| compound | space group | case | method | remark | result |
|---|---|---|---|---|---|
| FO4PW | C2/c | (001) plane strained biaxially by +2%, remaining dimensions unchanged | DFT (PBEsol) | - | density of states N(E) averaged over approximately EF ± 0.4 eV 0.715 states/eV per atom; strain energy 4.676 meV atom⁻¹; average in-plane stress (tensile positive) 3.325 GPa |
| As6Nb5Ta | Amm2 | - | DFT (PBEsol) | - | density of states N(E) averaged over approximately EF ± 0.4 eV 0.271 states/eV per atom |
| Bi2GaIn | Fdd2 | - | r2SCAN meta-GGA | - | density of states N(E) averaged over approximately EF ± 0.4 eV 0.083 states/eV per atom |
| La3Pd4Cu4 | Immm | +1.5% uniaxial strain along [100], other dimensions held | DFT (PBEsol) | - | density of states N(E) averaged over approximately EF ± 0.4 eV 0.457 states/eV per atom; strain energy 2.007 meV atom⁻¹; uniaxial stress σ (positive in tension) 2.276 GPa |
| BaPbUCoO6 | P4/nmm | - | DFT (PBEsol) | doubtful | density of states N(E) averaged over approximately EF ± 0.4 eV 0.617 states/eV per atom; spin polarization P close to the Fermi level -28.90 %; ΔE vs. F-43m order 37.36 meV atom⁻¹ |
| BiPd5 | Cmme | - | HSE06 hybrid DFT | - | density of states N(E) averaged over approximately EF ± 0.4 eV 0.424 states/eV per atom |
| FeCo3Ni | Pmm2 | on the lattice of IrCo3Ni | DFT (PBEsol) | - | density of states N(E) averaged over approximately EF ± 0.4 eV 1.456 states/eV per atom; spin polarization P close to the Fermi level -0.24 %; largest local magnetic moment (spin contribution) 2.444 μ_B |
| Hf2N6W3Zr | P-62m | - | DFT-LDA | - | density of states N(E) averaged over approximately EF ± 0.4 eV 0.223 states/eV per atom |
| Au3Fe2Ge | P6_3/mmc | - | DFT (PBEsol) | - | density of states N(E) averaged over approximately EF ± 0.4 eV 0.760 states/eV per atom; spin polarization P close to the Fermi level -58.10 %; largest local magnetic moment (spin contribution) 2.961 μ_B |
| Mg3NbIr4 | P4/mmm | - | HISS | - | density of states N(E) averaged over approximately EF ± 0.4 eV 0.210 states/eV per atom |
| Pt3Se7TeZr | P3m1 | +3% axial strain in the [11-20] direction | rev-vdW-DF2 | - | density of states N(E) averaged over approximately EF ± 0.4 eV 0.324 states/eV per atom; strain energy 6.780 meV atom⁻¹; uniaxial stress σ (positive in tension) 3.215 GPa |
| Sr4Pd8Bi3Sb | Fmm2 | -1.5% biaxial strain in the (010) plane | DFT (PBEsol) | - | density of states N(E) averaged over approximately EF ± 0.4 eV 0.480 states/eV per atom; strain energy 3.214 meV atom⁻¹; average in-plane stress (tensile positive) -1.440 GPa |
| Ni3Ti-type Pt3Ti | - | under +1.12% shear between [0001] and [11-20] | optPBE-vdW | - | density of states N(E) averaged over approximately EF ± 0.4 eV 0.605 states/eV per atom |
| As6BiGa4In4Sb | Pm | - | DFT (PBEsol) | - | density of states N(E) averaged over approximately EF ± 0.4 eV 0.109 states/eV per atom |
| Al4Fe2Mn | R-3m | under 20 GPa pressure | AM05 | doubtful | density of states N(E) averaged over approximately EF ± 0.4 eV 0.854 states/eV per atom; spin polarization P close to the Fermi level -5.35 %; largest local magnetic moment (spin contribution) 2.493 μ_B |
| CuAu3Ag2In4Sn2 | Pmm2 | - | HISS | doubtful: the k-mesh, or the interpolation on it, may be too coarse | density of states N(E) averaged over approximately EF ± 0.4 eV 0.359 states/eV per atom |